{"compound": "NiAs-type MgS", "space_group": "P63/mmc", "method": "DFT (PBEsol)", "ΔE relative to the ZB phase [meV atom⁻¹]": -50.80}